{"formula": "Si2CSn", "sg": "Pmn2_1", "xc": "DFT-PBE", "directionally averaged hole effective mass (harmonic mean) [m₀]": 0.215, "arithmetic mean of the Voigt and Reuss shear moduli [GPa]": 70.22, "Young's modulus E in the Hill approximation [GPa]": 170.6, "frequency of the highest optical mode at Γ in the computed cell [cm^-1]": 713.1}
{"formula": "CrTiP", "sg": "P-62m", "case": "(10-10) slab, film 11.1 angstroms in thickness", "xc": "PET-OMat-S (machine-learned potential)", "surface formation energy [J/m²]": 2.36}
{"formula": "Ga3InTe2Se2", "sg": "P3m1", "xc": "DFT-HSE06", "calculated largest E_g near the Fermi energy [eV]": 1.175, "calculated HOMO-LUMO gap [eV]": 1.175}
{"formula": "GaAl3Y2N6", "sg": "P1", "xc": "DFT-PBE", "remark": "doubtful: it includes the strain energy of another functional's geometry", "enthalpy of formation [eV/atom]": -1.21}
{"formula": "GaInO3", "sg": "R3c", "case": "neutral Ga-site vacancy, 40-atom simulation cell", "xc": "DFT (LDA)", "net spin magnetic moment per cell [μ_B]": 3, "largest local magnetic moment (spin contribution) [μ_B]": 0.530}
{"formula": "LiNa3S4", "sg": "P3m1", "case": "N at the S position (site 4 of 8), dopant: N, 12.5%", "xc": "PBE+D3", "net spin magnetic moment per cell [μ_B]": 1, "largest local magnetic moment (spin contribution) [μ_B]": 0.425}
{"formula": "Sn4Ni3", "sg": "C2/m", "case": "(001) slab, film 5.1 angstroms in thickness", "xc": "DFT-PBE", "average nearest-neighbor distance [Å]": 2.558, "slab thickness d between the centres of the outermost atoms [Å]": 3.027, "smallest interatomic separation [Å]": 2.534}
{"formula": "Bi2MnSe2Te2", "sg": "R3m", "case": "two-dimensional (2D) nanosheet, number of layers: 2", "xc": "vdW-DF", "remark": "doubtful", "valence band maximum below the vacuum level [eV]": 4.04}
{"formula": "ZrTiSi2", "sg": "Pmn21", "xc": "DFT (LDA)", "DOS within ~0.2 eV of E_F [states/eV per atom]": 0.301}
{"formula": "Cr3Si", "sg": "Pm-3n", "case": "V substituting for Cr, 1 in 24", "xc": "LAK", "DOS within ~0.4 eV of E_F [states/eV per atom]": 0.622}
{"formula": "NbTiO4", "sg": "Cmmm", "xc": "DFT-PBE", "DOS within ~0.2 eV of E_F [states/eV per atom]": 0.565}
{"formula": "SnSSe", "case": "As at the Se position in a sheet, dopant: As, 8.33%", "xc": "DFT-HSE06", "remark": "doubtful: the k-mesh, or the interpolation on it, may be too coarse", "valence band maximum below the vacuum level [eV]": 6.25}
{"formula": "Hg5S2Se2Te", "sg": "Imm2", "case": "(100) slab, film 4.3 angstroms in thickness", "xc": "DFT-PBE", "CBM depth below vacuum [eV]": 4.20}
{"formula": "palladium", "case": "film, in (111) orientation,, around 9 Å in thickness", "xc": "DFT-PBEsol", "workfunction [eV]": 5.39}
{"formula": "ZrW2TaSe6S2", "sg": "Pm", "xc": "GFN1-xTB (tight binding)", "remark": "doubtful: it relaxed to a cell whose proportions differ from the given one's by over 8%", "DOS within ~0.4 eV of E_F [states/eV per atom]": 0.552, "ΔH_mix relative to TaW2ZrS8 (Pmm2) and TaW2ZrSe8 (Pmm2) [meV atom⁻¹]": -4.467}
{"formula": "AlPtLa2Si2", "sg": "Imm2", "case": "(100) slab, film 8.5 angstroms in thickness", "xc": "MACE-MPA-0 (machine-learned potential)", "surface formation energy [J/m²]": 1.13}